First-principles data

Calculations on In2Ga5N7 (R3m) with r2SCAN yield a minimum optical phonon frequency ω_min at the Γ point (imaginary modes negative) of 50.27 cm-1.

Calculations on LaZrBi (P4/nmm) with PBEsol yield a crystal density of 8.566 g cm⁻³, an average nearest-neighbor distance of 3.149 Å, an a-axis length of 4.441 Å, a c-axis lattice parameter of 8.632 Å and an average La-site bond length (5 nearest neighbors) of 3.299 Å.

With HSE06, we obtain for CsKF2 (R-3m) (on the lattice of RbKF2) an average nearest-neighbor distance of 2.713 Å and an average Cs-site bond length (6 nearest neighbors) of 2.889 Å.

Calculations on ordered Sr0.25Ca0.75Cl2 (Pm-3m) with PET-OMat-S (machine-learned potential) yield a θ_D from the mean sound velocity of 240.5 K.